Calculated properties

Crystal  Space group  Case  Functional  Result
rhombohedral Cd₂Zn₃Se₃Te₂  R3m, rhombohedral  -1% biaxial strain in the (11-20) plane  Stillinger-Weber (force field)  strain-induced change in total energy 1.765 meV/atom; mean in-plane stress σ_∥ (positive = tensile) -1.062 GPa
cubic ZrRu₂Si  Fm-3m, cubic  -2% uniaxial strain along [001]  PBEsol  strain-induced change in total energy 6.663 meV/atom; uniaxial tensile stress (negative in compression) -7.439 GPa